First-principles data

Task: estimate the r2SCAN+rVV10 result for a neutral Se vacancy in Sr4LaAsSe4 (I4/m).
Answer: change of the net moment by a vacancy 0.00 μB

Task: estimate the r2SCAN+rVV10 result for V_In⁰ in tetragonal HgCd3In8Se16 (P-4).
Answer: change of the net moment by a vacancy 1 μB

Q: What does HSE06 give for V_O⁰ in rhombohedral GaAlO3 (R-3)?
A: The change of the net moment by a vacancy is 0.00 μB.

Q: What does r2SCAN+U give for V_O⁰ in cubic Y3Fe3Sc2O12 (Ia-3d)?
A: The change of the net moment by a vacancy is 0.00 μB.

Q: What does r2SCAN give for V_O⁰ in cubic double perovskite Ba2ScTaO6?
A: The change of the net moment by a vacancy is 0.00 μB.

Task: estimate the r2SCAN result for Vac_Fe⁰ in tetragonal VWMn2Fe2AlSi (P-4m2).
Answer: change of the net moment by a vacancy 0.00 μB

Task: estimate the r2SCAN result for Vac_O⁰ in monoclinic AuVO4 (C2/c).
Answer: change of the net moment by a vacancy 0.00 μB

Q: What does r2SCAN give for V_Zn⁰ in monoclinic ZnHfZrN3 (Cm)?
A: The change of the net moment by a vacancy is 0.00 μB.

Q: What does r2SCAN give for V_O⁰ in rhombohedral AgCuO2 (R-3m)?
A: The change of the net moment by a vacancy is 3.98 μB.

Q: What does r2SCAN give for V_N⁰ in monoclinic Ca2HfZrN4 (P2/m)?
A: The change of the net moment by a vacancy is 0.00 μB.

Q: What does r2SCAN give for V_In⁰ in rhombohedral In2Ti2Ta2N3 (R-3m)?
A: The change of the net moment by a vacancy is 0.00 μB.

Q: What does PBEsol give for V_O⁰ in monoclinic NbSbO5 (P21/c)?
A: The change of the net moment by a vacancy is 0.00 μB.

Q: What does r2SCAN give for V_Ni⁰ in tetragonal HfNi2Pt (P4/mmm)?
A: The change of the net moment by a vacancy is 0.00 μB.

Q: What does r2SCAN+U give for V_O⁰ in trigonal Mg5Ni3Ta4O18 (P3)?
A: The change of the net moment by a vacancy is 0.00 μB.

Q: What does r2SCAN give for V_N⁰ in monoclinic Hf5N2 (C2/c)?
A: The change of the net moment by a vacancy is 0.00 μB.

Task: estimate the r2SCAN+rVV10 result for V_Te⁰ in rhombohedral Ba2Mg2Sb2Te (R-3m).
Answer: change of the net moment by a vacancy 0.97 μB

Task: estimate the r2SCAN result for V_Cu⁰ in tetragonal MgCu2AlSi3AsP8 (P-4).
Answer: change of the net moment by a vacancy 0.00 μB

Q: What does r2SCAN give for V_O⁰ in orthorhombic In3GeO6 (Cmc21)?
A: The change of the net moment by a vacancy is 0.00 μB.

Task: estimate the r2SCAN+rVV10 result for V_Se⁰ in tetragonal BaHgSe (P4/nmm).
Answer: change of the net moment by a vacancy 0.00 μB

Q: What does r2SCAN+rVV10 give for V_Te⁰ in monoclinic Zn9In14Te6Se24 (C2)?
A: The change of the net moment by a vacancy is 0.00 μB.

Q: What does r2SCAN give for a neutral O vacancy in Ba3CaIr2O9 (P63/mmc)?
A: The change of the net moment by a vacancy is 3.05 μB.

Q: What does r2SCAN+U give for V_O⁰ in orthorhombic NiAlO(AsO4) (Pnma)?
A: The change of the net moment by a vacancy is 0.00 μB.

Task: estimate the r2SCAN+rVV10 result for V_Ag⁰ in monoclinic AgCdInSe3 (Cm).
Answer: change of the net moment by a vacancy 0.00 μB

Task: estimate the r2SCAN result for V_O⁰ in triclinic TaNb38O40 (P1).
Answer: change of the net moment by a vacancy 0.00 μB